compound & symmetry & system & theory & result \\
\hline
B1 magnesium sulfide & - & (001)-plane biaxial strain: +1% & MS2 & hole mass (harmonic mean over directions) 0.533 m_e; energy relative to the unstrained cell 1.620 meV/atom; mean in-plane stress, positive in tension 1.645 GPa \\
c-boron nitride & - & -1% strain applied along the [110] axis & PBE+D3(BJ) & energy relative to the unstrained cell 1.762 meV/atom; uniaxial stress, positive in tension -9.339 GPa \\
D022 titanium trialuminide & - & under 3 GPa pressure & GGA-PBE & density of states within about 0.2 eV of the Fermi level 0.425 states/eV per atom; mean Fermi velocity 4.705 10⁵ m/s \\
BeZnSeTe & #156 & - & r²SCAN & hole mass (harmonic mean over directions) 0.358 m_e \\